[r2SCAN+rVV10] substitutional Ta on the B site (Ta_B) in freestanding monolayer h-BN (remark: such values missed their lab check): (+1/+2) level relative to the valence band maximum = -1.79 eV, Fermi-level position of the +2/+1 charge-state transition, with the vacuum level as zero = -7.84 eV, (0/+1) level relative to the valence band maximum = 1.95 eV, Fermi-level position of the +1/0 charge-state transition, with the vacuum level as zero = -4.09 eV, acceptor ionization energy (-1/0) = 4.54 eV, Fermi-level position of the 0/-1 charge-state transition, with the vacuum level as zero = -1.50 eV
[DD-RSH-CAM] tetragonal hafnium oxide, nitrogen-on-oxygen substitution (N_O) (remark: this method missed its lab check): (-1/+1) level relative to the valence band maximum = 3.02 eV, (-1/+1) level's depth below the conduction band minimum = 4.30 eV
[rev-vdW-DF2] Cl on S's site beside a vacancy of S across the layer in free-standing monolayer 2H-WS₂ (remark: such values missed their lab check): (0/+1) level relative to the valence band maximum = 0.71 eV, donor ionization energy (0/+1) = 1.15 eV, Fermi-level position of the +1/0 charge-state transition, with the vacuum level as zero = -5.21 eV, acceptor ionization energy (-1/0) = 1.72 eV, (-1/0) level's depth below the conduction band minimum = 0.14 eV, Fermi-level position of the 0/-1 charge-state transition, with the vacuum level as zero = -4.21 eV
[DD-RSH-CAM] zinc-blende Ge₀.₅Si₀.₅ (F4̄3m), silver at an interstitial site (Agᵢ) (remark: a lower state may be missing; a less sure level; may be too deep; less sure for a partly filled d or f shell; this method missed its lab check): (0/+1) level relative to the valence band maximum = 0.96 eV, donor ionization energy (0/+1) = 0.04 eV
[r2SCAN+rVV10] an adatom of H on the S face on free-standing monolayer MoSSe (Janus 2H) (remark: such values missed their lab check): (0/+1) level relative to the valence band maximum = 1.12 eV, donor ionization energy (0/+1) = 0.55 eV, Fermi-level position of the +1/0 charge-state transition, with the vacuum level as zero = -4.76 eV, acceptor ionization energy (-1/0) = 1.81 eV, (-1/0) level's depth below the conduction band minimum = -0.15 eV, Fermi-level position of the 0/-1 charge-state transition, with the vacuum level as zero = -4.07 eV
[DD-r2SCAN] 4H-silicon carbide (P6₃mc), magnesium-on-silicon substitution (Mg_Si), most stable geometry for each charge state (remark: not checked against measurements): (-2/-1) level relative to the valence band maximum = 1.37 eV, dε(-1/-2)/dP, referenced to the VBM = 2 meV/GPa, d[E_C − ε(-1/-2)]/dP = 1 meV/GPa
[HISS] wurtzite zinc oxide (P6₃mc), oxygen divacancy (V_O–V_O), total magnetization (μB): 1 for q = +1, 0 for q = 0 (remark: one charge is never the lowest (negative U); the pair isn't bound at some charges; this method missed its lab check): (0/+1) level relative to the valence band maximum = 2.23 eV, donor ionization energy (0/+1) = 1.24 eV
[DD-RSH-CAM] zirconia (ZrO₂) (Pca2₁), vanadium-on-zirconium substitution (remark: less sure for a partly filled d or f shell; this method missed its lab check): (0/+1) level relative to the valence band maximum = 1.98 eV, donor ionization energy (0/+1) = 4.49 eV, acceptor ionization energy (-1/0) = 2.71 eV, (-1/0) level's depth below the conduction band minimum = 3.76 eV, (-2/-1) level relative to the valence band maximum = 4.93 eV, (-2/-1) level's depth below the conduction band minimum = 1.54 eV